Relaxed structures from a DFT study of Sc on Si's site next to Si on C's site in SiC (P63mc); 4H polytype, on the Si site with 4 C at 1.88 to 1.89 Å and the C site with 4 Si at 1.88 to 1.90 Å

They can include metastable forms, forms that only their symmetry keeps from distorting, and reference structures, such as a clean host or a free molecule. Many lattices were held, and may come from another functional. Learned potentials proposed many of the starting structures, and made any amorphous part.

A supercell with the defect (79 C, 1 Sc and 80 Si atoms, charge +1), relaxed in r2SCAN:
160
Lattice="-6.1558 10.6622 0 7.6948 -2.6655 -10.0772 -12.3116 -5.3311 0" pbc="T T T"
Si -7.672 -2.682 -10.075
Si -1.543 -2.651 -10.075
Si -9.21 0.003 -10.072
Si -6.202 -0.04 -10.07
Si 0.011 0.042 -10.059
Si 1.648 2.675 -10.067
Si 0.065 5.389 -10.076
Si -3.129 -0.031 -10.046
Si -4.884 2.58 -9.911
Si -1.146 2.77 -9.825
C -6.162 -5.332 -8.192
C -3.08 -5.327 -8.192
C -7.689 -2.672 -8.187
C -4.615 -2.659 -8.192
C -1.538 -2.656 -8.191
C 1.534 -2.67 -8.197
C 4.613 -2.68 -8.199
C -9.227 -0.002 -8.184
C -6.165 -0.006 -8.182
C -3.081 0.012 -8.181
C -0.008 0.019 -8.184
C 3.07 -0.004 -8.197
C -10.774 2.666 -8.193
C -7.703 2.659 -8.192
C 1.561 2.664 -8.176
C -6.157 5.331 -8.196
C 0.014 5.333 -8.181
C -4.665 2.646 -8.088
C -3.074 5.296 -8.088
C -1.468 2.666 -8.044
Si -4.621 -6.222 -7.574
Si -6.153 -3.556 -7.564
Si 0.001 -3.555 -7.564
Si -3.077 -3.547 -7.57
Si -4.626 -0.89 -7.55
Si -1.539 -0.887 -7.55
Si 1.54 -0.902 -7.563
Si 4.604 -0.906 -7.581
Si -9.243 1.776 -7.557
Si 3.092 1.767 -7.552
Si -7.689 4.44 -7.578
Si -3.083 7.078 -7.571
Si -0.002 7.111 -7.56
Si -7.7 -0.899 -7.549
Si -6.197 1.756 -7.503
Si -3.076 1.781 -7.529
Si 0.056 1.763 -7.473
Si 1.55 4.446 -7.544
Si -4.618 4.455 -7.523
Si -1.531 4.478 -7.496
C -7.718 -6.235 -5.697
C -9.232 -3.562 -5.662
C -6.155 -3.552 -5.671
C -3.076 -3.544 -5.679
C -10.767 -0.89 -5.651
C -7.697 -0.893 -5.658
C -4.619 -0.879 -5.659
C -1.538 -0.884 -5.662
C 1.53 -0.893 -5.668
C -12.315 1.777 -5.663
C -9.238 1.778 -5.661
C -10.773 4.443 -5.684
C -7.674 4.429 -5.697
C -6.154 7.103 -5.672
C -3.085 7.108 -5.664
C -6.172 1.767 -5.632
C -3.073 1.783 -5.649
C 0.024 1.767 -5.611
C -4.624 4.434 -5.636
C -1.52 4.445 -5.617
Si -6.187 -5.348 -5.11
Si -4.616 -2.655 -5.059
Si -1.529 -2.666 -5.051
Si -10.779 2.668 -5.056
Si -9.201 5.324 -5.123
Si -1.552 7.988 -5.056
Si -10.757 -2.664 -5.017
Si -7.699 -2.671 -5.044
Si -12.3 0.004 -5.022
Si -9.232 0 -5.034
Si -6.164 -0.003 -5.028
Si -3.074 0.005 -5.035
Si 0.005 -0.009 -5.019
Si 3.07 -0.009 -5.048
Si -7.7 2.667 -5.042
Si -4.622 2.663 -5.025
Si -1.526 2.668 -5.016
Si -6.15 5.329 -5.043
Si -3.076 5.331 -5.036
Si -4.615 7.991 -5.044
C -9.166 5.323 -3.261
C -9.243 -5.337 -3.156
C -7.709 -2.671 -3.163
C -6.16 0.008 -3.154
C -3.077 0.006 -3.159
C -13.865 2.653 -3.163
C -10.777 2.676 -3.155
C -12.363 5.308 -3.241
C -6.14 5.33 -3.154
C -7.676 7.994 -3.167
C -4.615 7.992 -3.154
C -10.77 -2.661 -3.137
C -4.618 -2.646 -3.131
C -12.302 0.007 -3.137
C -9.232 0.007 -3.144
C -0.001 -0.005 -3.139
C -7.691 2.673 -3.149
C -4.617 2.66 -3.141
C -1.536 2.664 -3.137
C -3.072 5.325 -3.148
Si -10.765 6.181 -2.825
Si -12.345 3.54 -2.562
Si -9.224 3.568 -2.596
Si -10.778 -4.441 -2.517
Si -7.709 -4.443 -2.542
Si -12.311 -1.774 -2.511
Si -9.239 -1.772 -2.511
Si -6.204 -1.753 -2.517
Si -3.028 -1.759 -2.519
Si -13.851 0.879 -2.521
Si -10.769 0.894 -2.518
Si -7.696 0.899 -2.517
Si -4.617 0.882 -2.516
Si -1.538 0.89 -2.508
Si -15.395 3.55 -2.526
Si -6.146 3.56 -2.525
Si -3.077 3.55 -2.515
Si -7.658 6.229 -2.544
Si -4.597 6.219 -2.522
Si -6.141 8.885 -2.514
Si -10.642 5.253 -0.817
C -6.307 -1.691 -0.683
C -9.355 3.698 -0.66
C -9.083 8.94 -0.681
C -10.789 -4.427 -0.625
C -12.323 -1.767 -0.621
C -9.272 -1.759 -0.62
C -13.845 0.872 -0.626
C -10.773 0.901 -0.623
C -4.622 0.881 -0.627
C -1.538 0.907 -0.619
C -7.727 0.958 -0.623
C -12.364 3.508 -0.632
C -3.087 3.548 -0.623
C -15.384 3.558 -0.629
C -6.159 3.573 -0.627
C -13.912 6.239 -0.633
C -4.552 6.227 -0.625
C -7.515 6.272 -0.634
C -6.098 8.904 -0.622
Sc -10.775 7.751 -0.173
Si -12.315 -5.317 -0.003
Si -10.792 -2.653 0
Si -7.73 -2.628 -0.005
Si -12.313 -0.001 0
Si -6.172 0.01 -0.007
Si -3.07 -0.013 -0.01
Si -4.618 2.651 -0.003
Si -1.544 2.669 -0.001
Si -15.437 5.331 -0.002
